Computed values

Within DFT-r2SCAN, dolomite-type SrMgC2O6 is found to have a volume of 11.5 Å^3/atom.
Mn2NbB4 in Immm was studied in DFT-r2SCAN, where its E_f equals -0.60 eV per atom.
Within DFT-PBEsol, GaCo4Fe3 in P4/mmm is found to have a ρ of 8.84 g/cm³, an energy relative to competing phases of 8 meV per atom and a density of states at the Fermi energy of 0.50 per eV per atom.
Nb6NaSe8 in I-42m was studied in DFT-r2SCAN, where its total magnetic moment per atom equals 0.00 Bohr magnetons per atom.